Compound & Symmetry & Functional & Interband ε2 (3 eV) & Interband ε2 (5 eV) \\
\hline
Sb₂Te & Cmcm & r2SCAN+rVV10 & 4.0 & 1.2 \\